Simulation summary

Task: estimate the r2SCAN result for H_i near the o-Hf0.5Zr0.5O2(100)/a-Al2O3 interface (2.1 Å inside a-Al2O3 from interface 2, coordinated by 1 O (q = +1) or 1 Al (q = -1)) (remark: one site in one model; one charge is only metastable; the same calculation in HSE06 missed its lab check).
Answer: thermodynamic transition level (+1/0) with respect to the valence band maximum of orthorhombic Hf0.5Zr0.5O2 4.77 eV